Simulation summary

formula & space group & method & formation energy [eV atom⁻¹] \\
\hline
Ba$_{3}$IrO$_{6}$ & Fm$\bar{3}$m, No. 225 & r²SCAN & -2.18 \\